Simulation summary

Ir1 O4 Rb4 [I4/m, No. 87]
functional: DFT (r2SCAN)
remark: not the ground state
lattice constant a: 8.175 Å
lattice constant c: 5.630 Å

Pd8 Pt2 Rh1 [C2/m, No. 12], (001) surface plane, 11.8 Å thick
functional: DFT (r2SCAN)
calculated band gap: 0.00 eV

B1 Ga2 P3 [Cm, No. 8], (010) surface plane, 10.9 Å thick
functional: hybrid DFT (HSE06)
ionization potential: 5.65 eV

ordered In₀.₂₅Al₀.₇₅As [P3m1, No. 156], neutral Al vacancy (VAl) (site 3 of 3), 32-atom host supercell
functional: DFT (PBEsol)
remark: doubtful: the moment doesn't fit the electron count, so bands are partly filled on this k-mesh
net spin moment of the cell: 0.773 μB
largest spin moment on one atom: 0.149 μB

theta-CuGa₂ [P4/mmm, No. 123], Ni incorporated on the Cu sublattice (NiCu), substitution level 1/8
functional: OFR2
density of states within about 0.4 eV of the Fermi level: 0.272 states/eV per atom

Cr1 O6 Sr2 Ti1 [Fm-3m, No. 225], neutral O vacancy (VO), 40-atom host supercell
functional: DFT (PBEsol)
mean outward shift of the defect site's first shell of neighbours: 0.121 Å
largest shift of a host atom: 0.154 Å

B4 Ga1 P5 [Imm2, No. 44], neutral P vacancy (VP) (next to 2 B and 2 Ga), 30-atom supercell, elemental reference states
functional: SevenNet-l3i5 (machine-learned potential)
defect formation energy: 1.48 eV

Al1 Cu3 La2 [P6₃/mmc, No. 194]
functional: PET-OMat-S (machine-learned potential)
volume: 19.6 Å³ per atom

Pt1 Ru1 W2 [I4/mmm, No. 139], (100) surface plane, 7.8 Å thick
functional: DFT (r2SCAN)
remark: doubtful
density of states within about 0.2 eV of the Fermi level: 0.862 states/eV per atom

Bi1 N2 Sb1 Sr6 [Fm-3m, No. 225]
functional: DFT-LDA
shear modulus (Hill average): 44.40 GPa
Young's modulus (Hill average): 105.1 GPa
highest zone-centre vibration of the computed cell: 407.4 cm⁻¹
Poisson's ratio (Hill average): 0.184
longitudinal speed of sound in a polycrystal: 4.536 km/s
transverse speed of sound in a polycrystal: 2.823 km/s

double perovskite NaLaFeWO₆, Zr incorporated on the La sublattice (ZrLa), substitution level 1/4
functional: DFT (r2SCAN)
lattice constant a: 5.438 Å
lattice constant b: 5.524 Å
lattice constant c: 7.915 Å
mean distance from the doped site to its 8 nearest neighbours: 2.322 Å
change in volume per atom: -1.629 %

rock-salt hafnium nitride, Cu incorporated on the Hf sublattice (CuHf), substitution level 1/27
functional: DFT (r2SCAN)
remark: doubtful
density of states within about 0.4 eV of the Fermi level: 0.251 states/eV per atom

YSeF [P4/nmm], (100) surface, 11.5 Å film
functional: hybrid DFT (HSE06)
ionization potential: 5.83 eV

Ag6Cu5Al [Amm2], neutral Ag vacancy (next to 8 Ag, 2 Al and 2 Cu), 36-atom cell, from the pure elements
functional: PET-MAD-S 1.6 (machine-learned potential)
defect formation energy: 0.57 eV

Mg₂Si (magnesium silicide) [Fm-3m, No. 225]
functional: DFT (r2SCAN)
lattice constant a: 6.328 Å
expt.: a = 6.338 Å (antifluorite, 298 K)

Ge2 Pd6 Sb1 [P-62m, No. 189], (10-10) surface plane, 18.5 Å thick
functional: r²SCAN+SOC
work function: 4.60 eV

Co1 Mg1 Rh1 Si1 [F-43m, No. 216]
functional: DFT (r2SCAN)
density of states within about 0.2 eV of the Fermi level: 0.388 states/eV per atom
mean Fermi velocity: 3.540 10⁵ m/s

F6 Fr2 Na1 Tl1 [Fm-3m, No. 225]
functional: r²SCAN0
calculated widest gap near the Fermi level: 6.656 eV
calculated gap between filled and empty levels: 6.656 eV

AuAsO3 [C2/m], (100) surface, 9.7 Å film
functional: HLE17
ionization potential: 7.57 eV

Cu6 In1 O8 [Fm-3m, No. 225], Pb incorporated on the In sublattice (PbIn), substitution level 1/4
functional: rMS-RPBEl
remark: doubtful: it includes the strain energy of another functional's geometry
substitution energy: 1.75 eV

rutile vanadium dioxide, (100) surface plane, 6.8 Å thick
functional: PBEsol+U
work function: 6.14 eV
expt.: VO2 (P21/c): work function = 4.81 eV

N7 Ti3 Zr4 [P-1, No. 2], neutral Ti vacancy (VTi) (site 2 of 2), 28-atom supercell, elemental reference states
functional: DFT-LDA
remark: doubtful: it includes the strain energy of another functional's geometry
defect formation energy: 3.91 eV

Cu2 Ge1 Hg1 S1 Se3 [Cm, No. 8]
functional: DFT-LDA
remark: doubtful: it includes the strain energy of another functional's geometry
energy of formation: -0.28 eV per atom

Al4 Fe1 Mn3 [P4/mmm, No. 123], neutral Al antisite on the Mn site (AlMn) (next to 8 Al and 6 Mn), 32-atom host supercell
functional: PBEsol+DMFT
largest lasting moment of a d shell in the paramagnet: 2.186 μB
largest instantaneous moment of a d shell: 2.708 μB

Ag1 Sc1 Se2 [P-3m1, No. 164], (10-10) surface plane, 6.7 Å thick
functional: LAK
ionization potential: 5.76 eV

Ga2 In2 Se1 Te3 [P3m1, No. 156]
functional: rev-vdW-DF2
lattice constant a: 4.151 Å
lattice constant c: 17.10 Å

Co2 Pd3 [R-3m, No. 166]
functional: DFT (PBEsol)
elastic constant C13: 134.8 GPa
elastic constant C33: 361.9 GPa
elastic constant C44: 66.31 GPa
largest spin moment on one atom: 1.874 μB
Poisson's ratio (Hill average): 0.326
longitudinal speed of sound in a polycrystal: 5.416 km/s

Rh2 Y1 Zn4 [P4₂/mnm, No. 136]
functional: DFT (r2SCAN)
lattice constant a: 7.406 Å
lattice constant c: 4.133 Å
density: 8.148 g/cm³
mean distance to the nearest neighbour: 2.592 Å
shortest distance between two atoms: 2.534 Å

Cu1 Pd2 Pt1 [Cmcm, No. 63], (010) surface plane, 7.7 Å thick
functional: HSE12s
remark: doubtful
density of states within about 0.2 eV of the Fermi level: 0.835 states/eV per atom

F6 K3 La1 [C2/m, No. 12], (010) surface plane, 10.0 Å thick
functional: HISS+SOC
ionization potential: 9.57 eV

C1 V2, slab cut parallel to the (110) plane, thickness of about 7 Å, with substitution of the outermost V by Ti
functional: DFT (PBEsol)
work function: 2.82 eV

CoNiCuAl3 [P4mm], (110) surface, 8.1 Å film
functional: SOGGA
work function: 4.76 eV